Computed values

formula & symmetry & system & method & result \\
\hline
orthorhombic Al4CoCu2Ir & Cmm2 & neutral Al vacancy (VAl) (site 3 of 3), 32-atom supercell, elemental reference states & PBEsol & energy of formation 2.93 eV \\
Na2Ag3Cl5 & C2/m & (010) surface, 7.9 Å film & HSEsol & electron affinity χ 2.87 eV \\
tetragonal gallium(III) antimonide & I-4m2 & (100) face, 8.2 Å slab & LDA & average DOS within approximately ±0.2 eV of the Fermi level 0.436 states/eV per atom \\
rhombohedral AgCu3O2 & R-3m & (0001) face, 6.1 Å slab & HSE06 & calculated energy gap 2.20 eV \\
orthorhombic GaInN2 & Pmn2_1 & - & PET-OMat-S+D3(BJ) (machine-learned potential) & volume 13.5 Å^3/atom \\
hexagonal CN2TiW2 & P-6m2 & (11-20) face, 7.2 Å slab & PET-MAD-S 1.6 (machine-learned potential) & E_surf 3.37 J m-2 \\
trigonal Mo2S3Se5W2 & P3m1 & In-on-W substitution (InW) (next to 6 Se), 1 of 6 replaced & PBE+D3(BJ) & ΔE_sub 4.24 eV \\
monoclinic Ge5PbSi2Sn2 & C2 & - & MACE-MPA-0 (machine-learned potential) & volume 26.2 Å^3/atom \\